First-principles data

(100) face of silicon, 2×1 reconstructed and covered with one hydrogen per dimer atom, after 5.1 hydrogen atoms per square nanometer are swapped for bromine, recoil ejection of Br from the surface, outermost Br coordinated to 1 Si of the surface, kicked straight out along the normal, lateral cell area 1.18 nm², 0 K / RPBE on r2SCAN geometries (remark: the same calculation in r2SCAN missed its lab check on differences between elements' cohesive energies) / energy cost of removing a neutral bromine atom with all atomic positions fixed 3.19 eV
gas-phase dissociative ionization e⁻ + SbH2(tBu) → SbH2⁺ + tBu + 2 e⁻ / CCSD(T)//ωB97X-D3(BJ) (remark: not checked against measurements) / 0 K thermochemical limit for the reaction 10.68 eV
Ru(0001) slab with H adatoms in threefold fcc sites at full monolayer coverage, C atom (in C6H19N2Si, which has no bond to the surface; bonded to 3 H and Si; C-Si 1.84 Å) of reacted SiMe2(NMe2)2 (turned into C6H19N2Si (with H from the slab, with no bond to the surface)), areal coverage of 0.99 per square nanometer / r2SCAN on r2SCAN+rVV10 geometries (remark: other products may be lower; the hole is probably overscreened in this small cell; a charge-transfer final state, so the main line may lie higher) / final-state partial charge on C from Bader analysis, including the charge of the core hole -1.49 e / change in adsorbate Bader electron population from the ground state to the core-hole state (overestimates electron transfer) 0.48
gas-phase dissociative ionization e⁻ + SnMe2Br → SnMeBr + CH3⁺ + 2 e⁻ / ωB97M-V//ωB97X-D3(BJ) (remark: not checked against measurements) / 0 K thermochemical limit for the reaction 11.12 eV
monoclinic hafnia (space group #14), point defect Cu_{Hf}, charge -1, spin 1, about C1 symmetry, nucleus: O with 1 Cu at 2.12 Å and 3 Hf at 2.13 to 2.23 Å, 2.12 Å from the atom with the most spin / DFT-HSE06 (remark: the ground state is unsure) / isotropic ¹⁷O hyperfine constant A_iso -21.9 MHz / axial component of the ¹⁷O hyperfine tensor, (A∥ − A_iso)/2 -8.52 MHz / ¹⁷O NQCC -2.70 MHz / quadrupole asymmetry parameter 0.18 / Voronoi spin population of the atom 0.095 electrons / Ns↑ − Ns↓ in the atom's PAW sphere 0.006 electrons
extra K atom in phosphosilicate glass with one P to eight Si, EF at midgap / r2SCAN+rVV10 on r2SCAN geometries (remark: not checked against measurements; the glass is a bond-switching model) / charge state with the lowest formation energy 1 e
SiH3Cl* dissociation to SiH2Cl* + H* at the (110) surface of tungsten / harmonic transition-state theory on optB88-vdW//rev-vdW-DF2 (remark: the same calculation in rev-vdW-DF2 missed its lab check on barriers; it probably has a faster way to split) / log10 k_fwd (s⁻¹) at 200 °C 12.9 / log10 k_fwd (s⁻¹) at 300 °C 12.9 / log10 k_fwd (s⁻¹) at 400 °C 12.9 / common logarithm of the rate constant of the back reaction in s⁻¹ per site, at 300 °C and unit coverages 9.5 / log10 of the reactive sticking coefficient at 300 °C 0.0
AlN(0001) with θ(NH2) = 0.75 and θ(NH3) = 0.25 per top-layer Al atom, inhibitor layer of butylphosphonic acid (bound by BuPO3H2 → PC4H10O3* + H*), 1.00 nm² of surface per supercell / r2SCAN+rVV10 (remark: this method missed its lab check on layers' densities and losses; the polar slab has an unscreened field; this layer may not form) / saturation coverage θ_sat (filled until no sites remain or further molecules gain over 0.5 eV less than the first) 4.0 molecules per nm²
transition state for the gas-phase silylation reaction MoO2Br2 + SiHCl3 → MoO2(SiCl3)Br + HBr, singlet reaction channel / ωB97X-D3(BJ) / absolute value of the imaginary frequency 386 cm^-1 / internuclear distance R(Mo–H) of the additional bond between the two reactant fragments 2.09 angstrom / Mo-H Mayer bond order (extra bond between the reactants) 0.15 / q_Hirshfeld (first reactant fragment) -0.02 e
As dangling bond with two Ga and one Al back bonds near the interface between Al2O3 and As-terminated GaAs(001), 1.0 Å into the GaAs from interface 2, the lower As-terminated (001) face of GaAs against Al2O3, total charge 0, reaction: As• + H2 → As-H + H / r2SCAN+rVV10 (remark: one path at one site in one model; the released atom ends up bonded, not free; not checked against measurements) / energy of the initial state relative to the neutral passivated site alone and a free H atom -1.68 eV / energy of the transition state relative to the neutral passivated site alone and a free H atom -1.20 eV
Ti(NH3)I2* → Ti(NH3)I* + I* on N/Ti-terminated TiN(100) / rev-vdW-DF2 (remark: this method missed its lab check; the top lies below the separated reactants or products) / activation energy from the adsorbed reactant 0.63 eV
SiFI adsorbed on Ni-terminated δ-Ni2Si(100) (axes b < a < c) / rev-vdW-DF2 (remark: this method missed its lab check; an adsorbate has partly split) / formation energy (gas-phase reference states: HF, SiH4, HI, H2) -3.74 eV
Co + Kr system (two neutral atoms in free space), energy: CM frame, scattering: classical, potential: repulsive part, state: lowest found / scalar-relativistic r2SCAN (remark: not checked against measurements) / elastic momentum-transfer cross section Qm at 100 eV 3.75 Å² / elastic momentum-transfer cross section Qm at 300 eV 2.36 Å² / elastic momentum-transfer cross section Qm at 1000 eV 1.31 Å² / elastic momentum-transfer cross section Qm at 3000 eV 0.663 Å²
H/Si0.5Ge0.5(100)-(2×1) (two H per dimer, one on each atom), reaction Ge-H* + SiH3Me → Ge-SiH2Me* + H2 (SiH3Me = methylsilane), 1.22 nm² of surface per supercell / rev-vdW-DF2//r2SCAN+rVV10 (remark: r2SCAN+rVV10 missed its lab check on barriers; one random arrangement of the alloy) / barrier height measured from the adsorbed state 1.74 eV / ΔETS (vs. separated reactants) 1.49 eV
amorphous InGaZnO4, In atom (bonded to 5 O and 1 H; to 5 O without the defect; 1.98 Å from the defect) at interstitial H (charge -1; as H on metal; nearest metals In at 1.9 Å, In at 2.0 Å, Ga at 3.2 Å, Ga at 3.3 Å and Ga at 3.4 Å) / DFT-r2SCAN (remark: not checked against measurements; a learned potential made the glass; usually not the lowest form at this charge; includes a lasting rearrangement of the glass; without the cell's charged background, about 0.2 eV higher per unit of positive charge; with the core hole its sign may differ) / In 1s binding energy shift in the initial-state approximation, relative to the In mean in the pristine film 0.36 eV / initial-state contribution to the In 1s binding energy shift, referenced to the same atom with no defect present 0.21 eV
zinc oxide, point defect N_{i}, μ_tot(q = +1) = 2 μB, μ_tot(q = 0) = 1 μB / DD-r2SCAN + one-dimensional multiphonon theory with HSE06 coupling (remark: such values missed their lab check badly, and real capture can be far faster) / hole-capture cross section of the 0 charge state at 300 K, direct multiphonon process 2.1e-20 cm²